PdAu₂Po₃Te₃ (P31m) by r²SCAN → formation energy -0.1 eV/atom
Cu₅Ge₅Si₂ (P3̄m1), NM calculation by r²SCAN → formation energy 0.0 eV/atom
Sc7Ti4N12 (P-1) by r²SCAN → formation energy -2.0 eV/atom
Sc₂Nb₂SnC₃ (P6₃/mmc) by PBEsol → formation energy -0.8 eV/atom
BaSr₂Ti₂GeO₉ (P4/mmm) by r²SCAN+rVV10 → formation energy -3.2 eV/atom
NbIr₂B₂ (C2/m) by r²SCAN → formation energy -0.4 eV/atom
Ti₂Zn₃Al₃ (Pmmm) by r²SCAN → formation energy -0.4 eV/atom
PaTe5 (Cmcm) by vdW-DF-cx → formation energy -0.4 eV/atom
ScNb₃O₆ (R3̄c) by HSE06 → formation energy -2.8 eV/atom
Cs₂HfMo₃O₁₂ (R32) by r²SCAN+U → formation energy -2.4 eV/atom
Cs₄Al₃Ti₄BO₁₆ (I4̄2m) by r²SCAN → formation energy -3.0 eV/atom
Cs₃YBi₂ (Ibam) by r²SCAN → formation energy -0.7 eV/atom
Ca6Ti3Ta5N14 (P2/m) by r²SCAN → formation energy -1.5 eV/atom
Mg₂Cr₃VO₈ (R3̄m) by r²SCAN+U → formation energy -2.6 eV/atom
Li₄Al₃Ge₃Nb₅O₂₅ (P1) by r²SCAN → formation energy -2.6 eV/atom
Sc₂CN (R3̄m) by r²SCAN → formation energy -1.2 eV/atom
Ba₄Zr₃O₁₀ (I4/mmm) by r²SCAN → formation energy -3.5 eV/atom
ZnGaAlO₄ (Imma) by r²SCAN → formation energy -2.4 eV/atom
CaW₄C₄ (I4/m) by PBEsol → formation energy -0.1 eV/atom
Mg₃GaAlTe₄ (I4̄m2) by r²SCAN+rVV10 → formation energy -0.7 eV/atom
Sc₂Nb₂N (P4/nmm) by r²SCAN → formation energy -0.8 eV/atom
PbMgS₂ (R3̄m) by r²SCAN → formation energy -1.1 eV/atom
ZrF2 (P63/mmc) by HSE06+D3 → formation energy -3.0 eV/atom
MgBe₃O₄ (P4̄3m) by r²SCAN → formation energy -2.8 eV/atom
Sr₅Ti₂N₆ (C2/c) by HSE06 → formation energy -1.1 eV/atom
Ag12Al17 (I-43m) by r²SCAN → formation energy 0.1 eV/atom
Mn3Al4Ge2 (Fdd2) by r²SCAN → formation energy -0.1 eV/atom
CsCdP₇ (R3) by r²SCANh → formation energy -0.2 eV/atom
AlSbO4 (Cmm2) by r²SCAN → formation energy -2.3 eV/atom
Ba₂Sn₄Te₅Se (P3̄m1) by r²SCAN+rVV10 → formation energy -0.9 eV/atom
GeClF (Pnma) by r²SCAN+D4 → formation energy -1.6 eV/atom
ZnSnN₂ (P4̄m2) by r²SCAN+rVV10 → formation energy -0.1 eV/atom